First-principles data

| formula | symmetry | theory | result |
|---|---|---|---|
| cobalt ditelluride (CoTe<sub>2</sub>) | Pa-3 | r2SCAN | mean Bader basin volume (Co) 12.8 Å³; mean Bader basin volume (Te) 26.0 Å³ |
| HfAlB<sub>4</sub> (hafnium aluminum boride) | Immm | r2SCAN | mean Bader basin volume (Hf) 11.4 Å³; mean Bader basin volume (Al) 5.3 Å³; mean Bader basin volume (B) 9.9 Å³ |
| Cs<sub>5</sub>Sb<sub>2</sub>I<sub>2</sub> | Cmce | r²SCAN+rVV10 | mean Bader basin volume (Cs) 42.8 Å³; mean Bader basin volume (Sb) 58.7 Å³; mean Bader basin volume (I) 61.6 Å³ |
| intermetallic V<sub>6</sub>MnAl | Pm-3 | r2SCAN | mean Bader basin volume (V) 12.6 Å³; mean Bader basin volume (Mn) 16.1 Å³; mean Bader basin volume (Al) 14.5 Å³ |
| CsInS2 | C2/c | r²SCAN+rVV10 | mean Bader basin volume (Cs) 37.4 Å³; mean Bader basin volume (In) 18.9 Å³; mean Bader basin volume (S) 34.8 Å³ |
| V<sub>2</sub>F<sub>7</sub> (vanadium fluoride) | P2<sub>1</sub> | r²SCAN+U | mean Bader basin volume (V) 7.4 Å³; mean Bader basin volume (F) 14.2 Å³ |
| Pd<sub>9</sub>AgSb<sub>2</sub> (palladium silver antimonide) | P4/mmm | r2SCAN | mean Bader basin volume (Pd) 15.8 Å³; mean Bader basin volume (Ag) 15.4 Å³; mean Bader basin volume (Sb) 16.8 Å³ |
| Ti<sub>3</sub>NbO<sub>8</sub> (titanium niobium oxide) | C2/m | r²SCAN+U | mean Bader basin volume (Ti) 7.2 Å³; mean Bader basin volume (Nb) 8.9 Å³; mean Bader basin volume (O) 12.5 Å³ |
| ordered MgTe<sub>0.75</sub>Se<sub>0.25</sub> | P-4m2 | r²SCAN+rVV10 | mean Bader basin volume (Mg) 7.4 Å³; mean Bader basin volume (Te) 57.9 Å³; mean Bader basin volume (Se) 47.8 Å³ |
| BaU<sub>2</sub>B<sub>2</sub>O<sub>10</sub> | C2/m | r2SCAN | mean Bader basin volume (Ba) 25.9 Å³; mean Bader basin volume (U) 14.5 Å³; mean Bader basin volume (B) 1.7 Å³; mean Bader basin volume (O) 17.5 Å³ |
| RbBaPaSe<sub>4</sub> (rubidium barium protactinium selenide) | I4mm | r²SCAN+rVV10 | mean Bader basin volume (Rb) 29.6 Å³; mean Bader basin volume (Ba) 31.6 Å³; mean Bader basin volume (Pa) 19.3 Å³; mean Bader basin volume (Se) 41.0 Å³ |
| HfZr<sub>2</sub>Pd<sub>2</sub>Cu<sub>2</sub>As<sub>4</sub> | Pm | r2SCAN | mean Bader basin volume (Hf) 14.1 Å³; mean Bader basin volume (Zr) 14.3 Å³; mean Bader basin volume (Pd) 18.6 Å³; mean Bader basin volume (Cu) 13.3 Å³; mean Bader basin volume (As) 21.9 Å³ |
| AlMnLa3S7 | P63 | r2SCAN | mean Bader basin volume (La) 20.9 Å³; mean Bader basin volume (Mn) 10.9 Å³; mean Bader basin volume (Al) 4.9 Å³; mean Bader basin volume (S) 28.3 Å³ |
| intermetallic WFeNi<sub>2</sub> | I-4m2 | r2SCAN | mean Bader basin volume (W) 14.1 Å³; mean Bader basin volume (Fe) 10.8 Å³; mean Bader basin volume (Ni) 11.2 Å³ |
| PtIrTe<sub>6</sub> (platinum iridium telluride) | R-3 | r²SCAN+rVV10 | mean Bader basin volume (Pt) 21.2 Å³; mean Bader basin volume (Ir) 20.4 Å³; mean Bader basin volume (Te) 26.7 Å³ |
| intermetallic SrNi<sub>2</sub>Al<sub>9</sub> | P6/mmm | r2SCAN | mean Bader basin volume (Sr) 20.6 Å³; mean Bader basin volume (Ni) 32.2 Å³; mean Bader basin volume (Al) 13.9 Å³ |